Calculated properties

formula  symmetry  system  functional  mean atomic volume [A^3/atom]
CdPb3SSe3  R3m  -1% biaxial strain parallel to (0001)  PBEsol  25.9
FeSi-type RuSi  P213  -  LDA  12.8